Computed values

Task: estimate the LDA result for trigonal ordered MoS0.5Se1.5 in P3m1 ((0001) plane strained biaxially by -1%).
Answer: hole mass (harmonic mean over directions) 1.023 m_e, energy relative to the unstrained cell 2.939 meV/atom and mean in-plane stress, positive in tension -2.590 GPa

Q: What does PBE give for Pb2ZrTiO6 in Pmm2 (-1.5% biaxial strain in the (100) plane)?
A: The energy relative to the unstrained cell is 3.767 meV/atom and the mean in-plane stress, positive in tension is -2.792 GPa.

Task: estimate the GW (G0W0 from PBE) result for trigonal Mg3SSe2 in P3m1 (under uniaxial strain of -1% in the [11-20] direction).
Answer: calculated smallest direct gap 3.854 eV

Q: What does PBE+D3 give for LuTlPI in R3m?
A: The mean electron effective mass is 0.59 electron masses.

Task: estimate the PET-OMat-S (machine-learned potential) result for orthorhombic IrNiGe2 in Pmn21 ((001) plane strained biaxially by +0.5%).
Answer: volume 15 Å³ per atom

Q: What does PBEsol give for L12 ScGa3 in Pm-3m?
A: The density of states within about 0.2 eV of the Fermi level is 0.411 states/eV per atom, the mean Fermi velocity is 6.874 10⁵ m/s, the shear modulus (Hill average) is 44.25 GPa, the Young's modulus (Hill average) is 113.0 GPa, the elastic constant C11 is 148.6 GPa and the elastic constant C12 is 52.38 GPa.

Task: estimate the HSE06 result for tetragonal Pb2SnTiO6 in P4/mmm.
Answer: calculated smallest direct gap 3.479 eV

Task: estimate the PBE result for Ru5Co in P-3m1 (+1.5% biaxial strain in the (0001) plane).
Answer: lattice constant a 2.745 Å, lattice constant c 25.05 Å, density 11.47 g/cm³, mean distance to the nearest neighbour 2.608 Å, shortest distance from Co to its first shell of neighbours 2.564 Å and longest distance from Co to its first shell of neighbours 2.745 Å